DFT results

Compound; Symmetry; Case; Functional; Remark; Result
missing O atom near the interface of amorphous La2O3 with amorphous SiO2; -; depth in a-La2O3 = 2.4 Å, relative to interface 1; HISS; "one site in one model; a lower structure may be missing; the same calculation in HSE06 missed its lab check"; (+2/+1) charge transition level above the a-La2O3 VBM 3.65 eV
(Na, Ta) co-substituted perovskite CaTiO3 (4 Na on Ca sites and 4 Ta on Ti sites per 8 formula units); -; SQS, no configurational averaging, zero stress, space group: P1, pseudocubic axes: a ≤ b ≤ c; DFT-LDA; "the same calculation in r2SCAN+rVV10 missed its lab check; the perovskite cell's tilts and polarity may come from its cation order; the cell is polar, so this may be a frozen ferroelectric's response"; "soft-mode wavenumber along a 149 cm⁻¹; soft-mode frequency (E ∥ b) 131 cm⁻¹; soft-mode frequency ωs in the c direction 111 cm⁻¹; soft-mode fraction of the ionic dielectric constant along a 0.10; soft-mode fraction of the ionic dielectric tensor component ε_ion,bb 0.11; Δε_soft/ε_ion along c 0.17"
amorphous In-Ga-Zn oxide (In:Ga:Zn = 5:1:3); -; "Zn atom (bonded to 4 O; 3.97 Å from the defect) at an O vacancy (charge 0; the missing O was bonded to 4 In; nearest metals In at 1.8 Å, In at 1.9 Å, In at 1.9 Å, In at 3.6 Å and In at 3.7 Å)"; r²SCAN; "not checked against measurements; a learned potential made the glass; with the core hole its sign may differ"; "ΔEB(Zn 1s, initial state) with respect to the pristine-film Zn average -0.44 eV; Zn 1s BE shift (initial state only, same atom, defective minus pristine) 0.05 eV"
Y,Ta-codoped polar orthorhombic HfO2 (Pca2₁) with 6.25% Y and 6.25% Ta on the cation sites; -; (001)-oriented film at 0% epitaxial strain, biaxial, one Hf28Y2Ta2O64 special quasirandom structure, uniform switching through the Pbcm phase, oxygen ions passing through the cation planes; HSE06 on r²SCAN+rVV10 geometries; -; calculated band-gap energy (at the transition state) 5.32 eV
GaN (gallium nitride); -; Ru-for-Ga substitution (Ru_Ga), charge +2, spin 1/2, about Cs symmetry, nucleus: Ga with 4 N at 1.92 to 2.05 Å, 3.24 Å from the atom with the most spin, mean of 2 alike; DD-PBE0 on HSE06 geometries; the isotropic part lacks core polarization; "isotropic hyperfine parameter a(⁶⁹Ga) 31.3 MHz; b(⁶⁹Ga) (axial hf term, A∥ = a + 2b) 7.04 MHz"
hydroxylated α-Al2O3(0001) surface with 15.3 bridging OH groups per nm²; -; "band of the O-H stretch of weakly hydrogen-bonded OH bonded to two Al (the higher in wavenumber of 2 such; one mode per cell) at the reacting site before the step O-SiMe3* + TiCl4 → O-TiCl3* + SiMe3Cl (earlier: SiMe3(NMe2) binds at O-H and loses NMe2 as HNMe2), cell covering 1.4 square nanometres"; rev-vdW-DF2; -; mean bond distance of the stretching bonds 0.966 Å
vacant O site in amorphous In–Sn oxide (In:Sn = 1:1); -; Fermi level at the conduction band edge, relative to ½O2; HISS; "a learned potential made the glass; not checked against measurements"; standard deviation of the defect formation energy across sites (q = +2) 0.73 eV
a shorted capacitor of wurtzite AlN (0001) between Cr(111) electrodes; -; 8 cation planes thick, bcc Cr strained to fit the film, abrupt single-domain model; PBEsol on r²SCAN+rVV10 geometries; "not checked against measurements; an electrode reconstructed"; out-of-plane E-field in the film (negative if depolarizing) 2.3 MV/cm
2H-MoSe2; P63/mmc, #194; Bi-for-Mo substitution (Bi_Mo); HSE; -; "Bi–Se nearest-neighbour bond length for charge -2 2.75 Å; off-center displacement of Bi (charge state -2) 0.16 Å"
an O vacancy with added N near the interface of monoclinic HfO2(001) on amorphous SiO2; -; 5.9 Å into the monoclinic HfO2 from interface 1; r²SCAN; "one site in one model; not checked against measurements"; binding energy (positive if bound) relative to a free N atom (Fermi level at the CBM of monoclinic HfO2) 9.39 eV
InSb (F-43m) at a substitutional Cd doping level of 2.3×10²⁰ cm⁻³ (In-site dopant fraction x = 1.56%); -; neutral dopant repeated periodically, cell clamped at the dopant-free r2SCAN+rVV10 lattice, SO coupling ignored; LAK on r²SCAN geometries; not checked against measurements; "EF depth below EV (undoped host in the RBA, same hole density p) 0.126 eV; Fermi-level DOS of the undoped crystal in the rigid-band approximation (RBA) at the same hole density p 2.8e+21 per eV per cm³"
free monolayer of h-BN; -; one impact of a neutral 5 eV Cl atom, incident along the normal, on a line that passes 0.71 Å from B at the top and 0.73 Å from N at the top, slab at 0 K; r²SCAN molecular dynamics; "an atom too slow to escape was removed all the same; one trajectory, not a mean"; "kinetic energy of the remaining atoms at the end of the simulation (225 fs) 2.13 eV; increase in potential energy at the end of the 225 fs run 2.35 eV; cumulative energy removed by heat-bath damping at the end of the run (t = 225 fs) 0.53 eV"